Simulation summary

optB88-vdW//rev-vdW-DF2 predicts that the reaction CH3C(O)CC(CH3)O* → CH3CCC(CH3)O* + O* on Al/Ni-terminated NiAl(110) (remark: the same calculation in rev-vdW-DF2 missed its lab check) has an activation barrier relative to the adsorbed reactant of 0.68 eV.
r2SCAN+rVV10//rev-vdW-DF2 gives the transfer of an hfac ligand from adsorbed RuO(hfac) to the Ru(0001) surface to leave adsorbed RuO (hfac: hexafluoroacetylacetonate) (remark: the same calculation in rev-vdW-DF2 missed its lab check) an activation barrier relative to the adsorbed reactant of 0.81 eV.
rev-vdW-DF2 gives CHNH2* dissociation to CHNH* + H* at the (321) surface of molybdenum (remark: this method missed its lab check) an activation barrier relative to the adsorbed reactant of 0.77 eV.
optB88-vdW//rev-vdW-DF2 predicts that the reaction Si2* → 2 Si* on Al/Ir-terminated IrAl(110) (remark: the same calculation in rev-vdW-DF2 missed its lab check; the saddle is mainly another motion than the bond's breaking) has an activation barrier relative to the adsorbed reactant of 0.05 eV.
rev-vdW-DF2 gives CH3CNCH* dissociation to CH2CNCH* + H* at the (111) surface of iridium (remark: this method missed its lab check) an activation barrier relative to the adsorbed reactant of 0.57 eV.
r2SCAN+rVV10//rev-vdW-DF2 gives Ti(NH3)Br3* → Ti(HBr)(NH2)Br2* on N/Ti-terminated TiN(100) (remark: the same calculation in rev-vdW-DF2 missed its lab check; further bonds break past the saddle) an activation barrier relative to the adsorbed reactant of 1.94 eV.
RPBE//rev-vdW-DF2 predicts that the reaction ring-C6* → chain-C6* on Al-terminated θ-CuAl2(001) (chain-C6: a chain of bare carbon atoms, ring-C6: a ring of bare carbon atoms) (remark: the surface itself rearranges) has an activation barrier relative to the adsorbed reactant of 1.23 eV.
rev-vdW-DF2 gives the reaction CHNH2* → CHNH* + H* on Si-terminated hexagonal MoSi2(10-11) (remark: this method missed its lab check) an activation barrier relative to the adsorbed reactant of 0.96 eV.